First-principles data

Compound & Symmetry & Case & Theory & Remark & Result \\
\hline
Cu2 Ga1 Te3 & Imm2, no. 44 & (0 1 0) facet & DFT (r2SCAN) & - & r2SCAN-calculated hydrogen adsorption energy ΔE_H 0.24 eV; r2SCAN Ead(CH₃) 0.71 eV; r2SCAN adsorption energy of H relative to that of CH₃ -0.46 eV \\
ZrFeSi & Pnma & (101) surface & DFT (r2SCAN) & - & r2SCAN-calculated hydrogen adsorption energy ΔE_H -1.19 eV; r2SCAN-calculated oxygen adsorption energy ΔE_O -3.01 eV; hydrogen adsorption energy minus oxygen adsorption energy with the r2SCAN meta-GGA functional 1.82 eV \\
Cu3 O2 & R3̄m, no. 166 & (112̄0) facet & DFT (r2SCAN) & - & r2SCAN-calculated hydrogen adsorption energy ΔE_H -0.715 eV \\
Cr4 Ga1 S8 & F4̄3m, no. 216 & (1 0 0) facet & DFT (r2SCAN) & - & r2SCAN-calculated hydrogen adsorption energy ΔE_H -0.27 eV \\
RhZn & Pm-3m & (110) surface & DFT (r2SCAN) & - & r2SCAN-calculated hydrogen adsorption energy ΔE_H -0.80 eV; r2SCAN-calculated sulfur adsorption energy ΔE_S -1.775 eV; hydrogen adsorption energy minus sulfur adsorption energy with the r2SCAN meta-GGA functional 0.97 eV \\
SrCu9Si4 & I4/mcm & - & DFT (r2SCAN) & −0.52 eV on another face & r2SCAN-calculated hydrogen adsorption energy ΔE_H -0.26 eV \\
Mo3 Rb1 S3 & P6₃/m, no. 176 & (101̄0) facet & DFT (r2SCAN) & - & r2SCAN-calculated hydrogen adsorption energy ΔE_H 1.02 eV; r2SCAN-calculated nitrogen adsorption energy ΔE_N 1.71 eV; hydrogen adsorption energy minus nitrogen adsorption energy with the r2SCAN meta-GGA functional -0.69 eV \\
Ge1 Pd2 Zr1 & P6₃/mmc, no. 194 & slab: large & DFT (r2SCAN) & - & r2SCAN-calculated hydrogen adsorption energy ΔE_H -0.72 eV \\
Au2 Ti1 & I4/mmm, no. 139 & (1 1 0) facet & DFT (r2SCAN) & - & r2SCAN-calculated hydrogen adsorption energy ΔE_H -0.179 eV; r2SCAN Ead(CO) -1.19 eV; r2SCAN adsorption energy of H relative to that of CO 1.01 eV \\
C1 Sc1 Ta1 & Pmmn, no. 59 & (0 0 1) facet & DFT (r2SCAN) & - & r2SCAN-calculated hydrogen adsorption energy ΔE_H -1.008 eV \\
LaTaSi3 & P63/mmc & - & DFT (r2SCAN) & −0.88 eV on another face & r2SCAN-calculated hydrogen adsorption energy ΔE_H -0.49 eV \\
Ca2 Ir2 O7 & Imma, no. 74 & (0 1 1) facet, slab: large & DFT (r2SCAN) & - & r2SCAN-calculated hydrogen adsorption energy ΔE_H -2.828 eV \\
UCoGa5 & P4/mmm & (112) surface & DFT (r2SCAN) & - & r2SCAN-calculated hydrogen adsorption energy ΔE_H -0.45 eV; r2SCAN Ead(CH₃) 0.78 eV; r2SCAN adsorption energy of H relative to that of CH₃ -1.23 eV \\
As1 Ba1 Cu1 & P6₃/mmc, no. 194 & (101̄2) facet & DFT (r2SCAN) & - & r2SCAN-calculated hydrogen adsorption energy ΔE_H -0.52 eV; r2SCAN-calculated chlorine adsorption energy ΔE_Cl -2.43 eV; hydrogen adsorption energy minus chlorine adsorption energy with the r2SCAN meta-GGA functional 1.91 eV \\
TiTa5C6 & C2/m & - & DFT (r2SCAN) & - & r2SCAN-calculated hydrogen adsorption energy ΔE_H 0.041 eV \\
B1 Hf3 N2 & P3̄m1, no. 164 & (011̄2) facet & DFT (r2SCAN) & - & r2SCAN-calculated hydrogen adsorption energy ΔE_H -0.66 eV; r2SCAN-calculated chlorine adsorption energy ΔE_Cl -2.28 eV; hydrogen adsorption energy minus chlorine adsorption energy with the r2SCAN meta-GGA functional 1.62 eV \\
Mn7AuN2 & P4/mmm & (001) surface & DFT (r2SCAN) & - & r2SCAN-calculated hydrogen adsorption energy ΔE_H -0.20 eV; r2SCAN-calculated nitrogen adsorption energy ΔE_N -1.17 eV; hydrogen adsorption energy minus nitrogen adsorption energy with the r2SCAN meta-GGA functional 0.97 eV \\
N5 Sc1 Zr4 & I4/m, no. 87 & - & DFT (r2SCAN) & - & r2SCAN-calculated hydrogen adsorption energy ΔE_H -0.27 eV \\
Co8 Mn1 Y3 & R3̄m, no. 166 & (0001) facet, slab: large & DFT (r2SCAN) & - & r2SCAN-calculated hydrogen adsorption energy ΔE_H -0.61 eV; r2SCAN-calculated nitrogen adsorption energy ΔE_N -1.98 eV; hydrogen adsorption energy minus nitrogen adsorption energy with the r2SCAN meta-GGA functional 1.37 eV \\
4Hb-TaS₂ & - & (0001) facet & DFT (r2SCAN) & - & r2SCAN-calculated hydrogen adsorption energy ΔE_H 0.04 eV \\
S1 Se3 Ti3 & P6₃/m, no. 176 & (101̄0) facet, slab: large & DFT (r2SCAN) & - & r2SCAN-calculated hydrogen adsorption energy ΔE_H -1.38 eV; r2SCAN-calculated nitrogen adsorption energy ΔE_N -2.73 eV; hydrogen adsorption energy minus nitrogen adsorption energy with the r2SCAN meta-GGA functional 1.344 eV \\
B6 Ta4 Ti1 & Cmmm, no. 65 & - & DFT (r2SCAN) & −1.22 eV on another face & r2SCAN-calculated hydrogen adsorption energy ΔE_H -0.814 eV \\
C2 N2 Nb1 Zr3 & R3̄m, no. 166 & (011̄8) facet & DFT (r2SCAN) & - & r2SCAN-calculated hydrogen adsorption energy ΔE_H -0.19 eV; r2SCAN-calculated nitrogen adsorption energy ΔE_N -0.44 eV; hydrogen adsorption energy minus nitrogen adsorption energy with the r2SCAN meta-GGA functional 0.25 eV \\
C1 N3 Zr4 & R3̄m, no. 166 & (011̄8) facet & DFT (r2SCAN) & - & r2SCAN-calculated hydrogen adsorption energy ΔE_H -0.30 eV; r2SCAN-calculated nitrogen adsorption energy ΔE_N -0.45 eV; hydrogen adsorption energy minus nitrogen adsorption energy with the r2SCAN meta-GGA functional 0.15 eV \\
YZrGa & I4/mmm & (001) surface & DFT (r2SCAN) & - & r2SCAN-calculated hydrogen adsorption energy ΔE_H -0.33 eV; r2SCAN Ead(OH) -1.841 eV; r2SCAN adsorption energy of H relative to that of OH 1.51 eV \\
Al1 C2 Sn1 V4 & P6̄m2, no. 187 & (0001) facet & DFT (r2SCAN) & - & r2SCAN-calculated hydrogen adsorption energy ΔE_H -0.98 eV; r2SCAN Ead(CO) -2.20 eV; r2SCAN adsorption energy of H relative to that of CO 1.22 eV \\
K1 Se8 V5 & Cm, no. 8 & (2 0 1̄) facet & DFT (r2SCAN) & - & r2SCAN-calculated hydrogen adsorption energy ΔE_H 0.59 eV \\
C4 N1 Ti8 & R3̄m, no. 166 & - & DFT (r2SCAN) & −1.50 eV on another face & r2SCAN-calculated hydrogen adsorption energy ΔE_H -1.208 eV \\
Ag1 In1 Sc1 & P6̄2m, no. 189 & - & DFT (r2SCAN) & - & r2SCAN-calculated hydrogen adsorption energy ΔE_H -0.76 eV \\
η-Ta2N3 & Pnma & (100) surface & DFT (r2SCAN) & - & r2SCAN-calculated hydrogen adsorption energy ΔE_H -1.08 eV; r2SCAN Ead(OH) -1.151 eV; r2SCAN adsorption energy of H relative to that of OH 0.07 eV \\
cubic perovskite BaNbO3 & Pm-3m & (100) surface & DFT (r2SCAN) & - & r2SCAN-calculated hydrogen adsorption energy ΔE_H -0.41 eV; r2SCAN Ead(OH) -1.819 eV; r2SCAN adsorption energy of H relative to that of OH 1.41 eV \\
Mg1 N5 Ti4 & Immm, no. 71 & - & DFT (r2SCAN) & - & r2SCAN-calculated hydrogen adsorption energy ΔE_H 0.25 eV \\